DFT results

## LuOCl [No. 166]
r²SCAN+rVV10 results
D$_{calc}$: 6.93 g/cm3
energy above the lowest-energy combination of other phases: -106 meV per atom
E$_{coh}$: 6.37 eV per atom

## Zr5NiPb3 [P63/mcm]
a learned potential, quasi-harmonic to first order, on a structure that the potential relaxed and DFT didn't results
mean linear thermal expansivity at 300 K calculated with a machine-learned force field (MLFF): 10.4 ×10⁻⁶ K⁻¹
mean α$_{L}$ (ML potential, 300–1000 K): 10.7 ×10⁻⁶ K⁻¹
MLIP-predicted mode-averaged Gruneisen parameter at T = 300 K: 1.88
thermal pressure coefficient at 300 K from a machine-learning potential: 3.55 MPa/K
linear thermal expansion coefficient along the a axis at 300 K from a machine-learning potential: 6.7 ×10⁻⁶ K⁻¹
MLIP-predicted axial thermal expansion coefficient α$_{b}$ at 300 K: 6.7 ×10⁻⁶ K⁻¹

## Cu2IBr [Pnma]
r²SCAN+D4 results
CBM effective mass: 0.28 mₑ

## lithium palladium carbide Li$_{2}$PdC$_{3}$ [No. 164]
DFT (r2SCAN) results
average volume per atom: 12.8 Å³/atom

## Cu2ZnGeO4 [C222]
hybrid DFT (HSE06) results
formation energy per atom: -1.18 eV per atom

## thorium copper selenide Th$_{2}$Cu$_{2}$Se [No. 166]
DFT (r2SCAN) results
calculated energy band gap: 0.00 eV

## AgP$_{8}$I [No. 11]
DFT (r2SCAN) results
average volume per atom: 24.3 Å³/atom

## BiSbO3 [P21/c]
DFT (PBEsol) results
net magnetization: 0.00 μ_B/atom